SevenNet-l3i5 (machine-learned potential) predicts that HfNb3N4 [Pm-3m] (remark: doubtful: the cell and its end members may not have kept one structure) has a HfN–NbN mixing energy (Fm-3m endmembers as reference) of -25.75 meV atom⁻¹. SevenNet-l3i5 (machine-learned potential) gives tetragonal HfNbN2 [P4/mmm] (remark: doubtful: the cell and its end members may not have kept one structure) a HfN–NbN mixing energy (Fm-3m endmembers as reference) of -31.40 meV atom⁻¹.